{"formula": "monoclinic Hf8C4N3", "sg": "No. 12", "case": "neutral interstitial oxygen atom (O_i), 30-atom host supercell, chemical potentials taken from the elemental phases", "xc": "MACE-MPA-0 (machine-learned potential)", "defect formation enthalpy ΔH_f [eV]": -5.2}
{"formula": "Y6Zn5Sn", "sg": "C2/m", "case": "Ni substituting for Zn (site 2 of 3), 1 in 10", "xc": "HSE06 hybrid DFT", "density of states within about 0.4 eV of the Fermi energy [states/eV per atom]": 0.525}
{"formula": "Au4CuGa", "sg": "Cmmm", "case": "(100) surface, 8.3 Å film", "xc": "HISS+SOC", "vacuum work function [eV]": 4.8}
{"formula": "In3Ga5P2As6", "sg": "P1", "case": "Zn substituting for In (site 3 of 3), 1 in 6", "xc": "r2SCAN meta-GGA", "lattice parameter a [Å]": 4.017, "b-axis lattice constant [Å]": 9.149, "unit cell dimension c [Å]": 10.78, "average distance from the dopant site to its 4 nearest neighbors [Å]": 2.425, "ΔV/V (per-atom volumes) [%]": -1.806}
{"formula": "famatinite-type Cu3AsSe4", "case": "substitutional silver on the arsenic site (Ag_As), substituted fraction x = 1/4", "xc": "GGA-PBEsol", "energy of substitution [eV]": 0.5}
{"formula": "Ta4NbGe3", "sg": "I4/mcm", "case": "(100) surface, 10.1 Å film", "xc": "r2SCAN meta-GGA", "surface energy γ [J/m^2]": 2.6}
{"formula": "tetragonal NbCu2Zn3", "sg": "No. 123", "case": "substitutional lithium on the zinc site (Li_Zn) (14-fold site), substituted fraction x = 1/12", "xc": "r2SCAN meta-GGA", "density of states within about 0.4 eV of the Fermi energy [states/eV per atom]": 0.341}
{"formula": "orthorhombic ordered AlP0.625Sb0.375", "sg": "No. 38", "case": "neutral antimony monovacancy (V_Sb) (site 1 of 2), supercell size: 32 atoms", "xc": "mTASK", "net spin magnetic moment per cell [Bohr magnetons]": 1, "largest local spin magnetic moment μ_spin [Bohr magnetons]": 0.124}